DFT results

## clean W(110), inhibitor layer of pentanenitrile (bound by BuCN → C5H8N* + ½ H2), 1.48 nm² supercell, coverage of 0.7 molecules/nm²
r2SCAN+rVV10 results
mean C–W bond distance between adsorbate and surface: 2.36 angstrom
mean N–W bond distance between adsorbate and surface: 2.12 angstrom
mean Bader charge of the largest adsorbed fragment of a molecule: -1.88 e
supercell dipole moment change from the uninhibited surface, positive when the positive end points to the vacuum: 0.59 e Å

## non-crystalline In–Ga–Zn oxide with [In]:[Ga]:[Zn] = 5:1:6, In atom (bonded to 4 O and 1 H; to 4 O without the defect; 2.03 Å from the defect) at an O vacancy holding one H (charge -1; as H on metal; the missing O was bonded to 2 In and 2 Zn; nearest metals Zn at 1.9 Å, In at 2.1 Å, In at 2.1 Å, Zn at 2.5 Å and In at 3.2 Å)
r2SCAN results
remark: such values missed their lab check, which had only other elements; a learned potential made the glass; it may ionize in a larger cell; metals trap two of the electrons, and in HSE06 such forms are almost never as stable as charge +1
¹¹⁵In quadrupole coupling C_Q (eQV_zz/h): 219 MHz
quadrupolar asymmetry: 0.27

## non-crystalline InGaZnO4 formed by cooling at 3 kelvin per picosecond, O atom (neighbours Ga at 1.85 Å (which has 4 O), Zn at 1.96 Å (3 O), Zn at 1.99 Å (5 O); 2.73 Å from the defect) at an O vacancy (charge +1; the missing O was bonded to 1 In, 1 Ga and 1 Zn; nearest metals In at 1.8 Å, Ga at 2.2 Å, Zn at 2.2 Å, Zn at 2.8 Å and Ga at 3.0 Å)
LAK on r2SCAN geometries results
remark: not checked against measurements; a learned potential made the glass; it may ionize in a larger cell; this form is never the stable one in HSE06
isotropic component of the ¹⁷O hyperfine tensor: -84.0 MHz
smallest-magnitude principal component of the oxygen-17 hyperfine interaction: -76.0 MHz
¹⁷O hyperfine tensor eigenvalue of second-largest magnitude: -77.0 MHz
¹⁷O hyperfine tensor eigenvalue of greatest magnitude: -100 MHz

## Y_i in amorphous Ti37Al27C36, geometry-optimized from the largest cavities, site average
r2SCAN results
remark: not checked against measurements; a learned potential made the glass
heat of solution relative to bulk Y: -0.14 eV

## gaseous Mo(SiMe3)F5, name: pentafluoro(trimethylsilyl)molybdenum
B2GP-PLYP-D3(BJ)//ωB97X-D3(BJ) results
remark: not checked against measurements; lacks the spin-orbit correction
vertical detachment energy of the anion (weakly bound fragments): 3.40 eV

## the gas-phase ion-pair formation e⁻ + Fe(CO)4(CNMe) → Fe(CO)3(CNMe)⁻ + CO⁺ + e⁻, CNMe: methyl isocyanide
r2SCAN-D4//ωB97X-D3(BJ) results
remark: not checked against measurements; the double hybrid and the other functionals disagree
thermodynamic threshold energy at 0 K: 13.65 eV

## the gas-phase dissociative electron attachment e⁻ + Ge(allyl)Me3 → Ge(allyl)Me2⁻ + CH3
PBE0-D3(BJ)//ωB97X-D3(BJ) results
remark: not checked against measurements
thermodynamic threshold energy at 0 K: 1.97 eV

## an isolated pair of neutral Sc and Co atoms, lowest electronic state found, relative to the separate atoms
scalar-relativistic CCSD(T) results
remark: not checked against measurements
interaction energy at a separation of 1.1 Å: 30.55 eV
interaction energy at a separation of 1.2 Å: 16.14 eV
interaction energy at a separation of 1.3 Å: 7.564 eV
interaction energy at a separation of 1.4 Å: 2.698 eV
interaction energy at a separation of 1.5 Å: 0.096 eV
interaction energy at a separation of 1.6 Å: -1.159 eV

## outward diffusion of O at the Si-terminated NiSi2(111) surface, 2.0 O atoms/nm², from its most stable site 2.58 to 5.16 Å deep to that up to 2.58 Å deep
RPBE + harmonic transition-state theory on rescaled rev-vdW-DF2 geometries and vibrations results
remark: not checked against measurements; a whole plane shifted sideways, so it may depend on the slab's size
rate constant at 200 °C expressed as log₁₀(k/s⁻¹): 4.2
rate constant at 300 °C expressed as log₁₀(k/s⁻¹): 5.7
rate constant at 400 °C expressed as log₁₀(k/s⁻¹): 6.8

## [Ga(C3H2O4)(H2O)4]+ in aqueous media, octahedral, singlet, ligand bound by 2 carboxyl O; ligand, in any protonation state: malonate
B3LYP-D4/C-PCM with no outer waters results
O–H distance for the bond involving the most positive hydrogen atom: 0.974 angstrom
ZPE: 409.8 kJ/mol
coordination number of gallium: 6

## clean TiN(100), reaction [C6H6N]* + Ru(tmm)(CO)3 → [C6H6N]Ru(tmm)(CO)2* + CO (Ru(tmm)(CO)3 = tricarbonyl(trimethylenemethane)ruthenium) at a full inhibitor layer of aniline (bound by aniline → C6H6N* + ½ H2; 4.5 per nm²), less one molecule per cell,, surface cell area 1.78 nm², p = 10 Pa
transition-state theory on r2SCAN+rVV10 results
remark: not checked against measurements; an unconfirmed saddle; with estimated vibrations
log10 of net reaction events per site per second at 150 °C, disregarding competing reactions: -24.8
log10 of net reaction events per site per second at 250 °C, disregarding competing reactions: -20.5
log10 of net reaction events per site per second at 350 °C, disregarding competing reactions: -17.6

## 2×1-reconstructed Si(100) with both atoms of each dimer terminated by one H apiece, bis(cyclopentadienyl)dimethylhafnium adsorbed, 1.18 nm² of surface per supercell
r2SCAN+rVV10 results
change in the surface-normal dipole moment per cell on adsorption, positive if its positive end is on the vacuum side: 0.07 e Å
shift in the adsorption energy due to zero-point vibrations: 0.01 eV
adsorption entropy from harmonic vibrational frequencies at 250 °C and 1 bar: -183 J/(mol K)

## monoclinic (P21/c) HfO2 with Ca on 3.12% of the cation sites and compensating vacancies on 1.56% of the O sites, clamped to the polar phase's (111) plane at -2% biaxial strain, in its own lowest orientation, one quasi-random Hf31CaO63 cell
HSE06 on r2SCAN+rVV10 geometries results
remark: not checked against measurements; the monoclinic phase is strongly distorted
ΔE vs. polar Pca21 film: -16.8 meV per formula unit

## 4-layer WSe2 with AbA CaC BcB CbC stacking, atomic planes listed from the bottom, A/B/C for anions and a/b/c for cations
r2SCAN+rVV10 results
in-plane lattice parameter a constrained to the monolayer value: 3.303 angstrom

## amorphous HfO2 surface bearing 6.7 OH groups per nm², reaction O-H* + Hf(OtBu)4 → O-Hf(OtBu)3* + tBuOH (Hf(OtBu)4 = tetrakis(tert-butoxo)hafnium), surface cell area 2.39 nm², p = 10 Pa
transition-state theory on HSE06-D3(BJ)//r2SCAN+rVV10 results
remark: not checked against measurements; includes a surface proton's move; one patch of a glass that a learned potential made
EA (Arrhenius) for volatile product desorption at 250 °C: 0.70 eV
log10 k_des (k_des in s⁻¹) for the gaseous product at 250 °C: 12.3

## non-crystalline In–Ga–Zn oxide with [In]:[Ga]:[Zn] = 1:3:2, Zn atom (bonded to 4 O and 1 H; to 5 O without the defect; 2.11 Å from the defect) at an O vacancy holding two H (charge 0; as two H on metals; the missing O was bonded to 1 Ga and 3 Zn; nearest metals Ga at 1.8 Å, Zn at 2.0 Å, Zn at 2.2 Å, Zn at 2.2 Å and Ga at 3.0 Å)
LAK on r2SCAN geometries results
remark: such values missed their lab check; a learned potential made the glass
C_Q(⁶⁷Zn): -33.4 MHz